According to HSE, BaMgTe2 (space group #62) has an ion-clamped dielectric constant of 6.15, a refraction index of 2.48, an optical anisotropy Δn of 0.079, a sub-gap reflectivity R of 0.181 and an electronic polarizability volume of 21.0 Å³ per formula unit.

According to r2SCAN and HSE06, BaGdZn3GaO7 (space group #186) (remark: has imaginary modes) has an ion-clamped dielectric constant of 3.57, a refraction index of 1.89, an optical anisotropy Δn of 0.002, a sub-gap reflectivity R of 0.095, an electronic polarizability volume of 20.1 Å³ per formula unit and a highest LO frequency of the IR-active modes of 684 cm-1.

According to r2SCAN+rVV10 and HSE06, BaSrMnS3 (space group #62) has an ion-clamped dielectric constant of 4.82, an ε_ionic of 5.92, a refraction index of 2.20, an optical anisotropy Δn of 0.006, a sub-gap reflectivity R of 0.140 and an electronic polarizability volume of 20.3 Å³ per formula unit.

At the r²SCAN level, Sr2PtO4 (space group I41/acd) (remark: has imaginary modes) shows an ion-clamped dielectric constant of 6.44, a refraction index of 2.54, an optical anisotropy Δn of 0.441, a sub-gap reflectivity R of 0.189, an electronic polarizability volume of 15.1 Å³ per formula unit and a highest LO frequency of the IR-active modes of 707 cm-1.

At the r2SCAN and r2SCAN+rVV10 level, BaSrZnP2 (space group #36) shows an ion-clamped dielectric constant of 8.71, an ε_ionic of 8.61, a refraction index of 2.95, an optical anisotropy Δn of 0.044, a sub-gap reflectivity R of 0.244 and an electronic polarizability volume of 22.8 Å³ per formula unit.

At the HSE level, CuMg7O8 (space group #123) shows an ion-clamped dielectric constant of 3.34, a refraction index of 1.83, an optical anisotropy Δn of 0.006, a sub-gap reflectivity R of 0.086 and an electronic polarizability volume of 15.5 Å³ per formula unit.

At the r²SCAN level, CdIn2GeN4 (space group #121) shows an ion-clamped dielectric constant of 7.73, an ε_ionic of 5.43, a refraction index of 2.78, an optical anisotropy Δn of 0.057, a sub-gap reflectivity R of 0.222 and an electronic polarizability volume of 18.9 Å³ per formula unit.

At the r²SCAN level, BiGaHfO5 (space group #15) (remark: has imaginary modes) shows an ion-clamped dielectric constant of 4.94, a refraction index of 2.22, an optical anisotropy Δn of 0.128, a sub-gap reflectivity R of 0.144, an electronic polarizability volume of 14.7 Å³ per formula unit and a highest LO frequency of the IR-active modes of 737 cm-1.

At the r2SCAN+U and HSE06 level, SmCrO4 (space group I4122) shows an ion-clamped dielectric constant of 4.02, an ε_ionic of 8.30, a refraction index of 2.00, an optical anisotropy Δn of 0.213, a sub-gap reflectivity R of 0.112 and an electronic polarizability volume of 9.97 Å³ per formula unit.

According to HSE, alpha-Hg3S2Cl2 (space group I213) has an ion-clamped dielectric constant of 4.68, a refraction index of 2.16, an optical anisotropy Δn of 0.000, a sub-gap reflectivity R of 0.135 and an electronic polarizability volume of 23.5 Å³ per formula unit.

At the HSE level, zinc silicate (space group #121) shows an ion-clamped dielectric constant of 2.88, a refraction index of 1.70, an optical anisotropy Δn of 0.010, a sub-gap reflectivity R of 0.067 and an electronic polarizability volume of 7.91 Å³ per formula unit. When Zn2SiO4 (willemite) is measured, the refractive index is 1.691 (natural mineral). When Zn2SiO4 (willemite, R-3) is measured, the size of the birefringence is 0.03 (at 589 nm).

At the r2SCAN and PBEsol+U level, Ba4Nd2Cu2O9 (space group #118) (remark: has imaginary modes) shows an ion-clamped dielectric constant of 5.58, a refraction index of 2.36, an optical anisotropy Δn of 0.407, a sub-gap reflectivity R of 0.164, an electronic polarizability volume of 40.0 Å³ per formula unit and a highest LO frequency of the IR-active modes of 599 cm-1.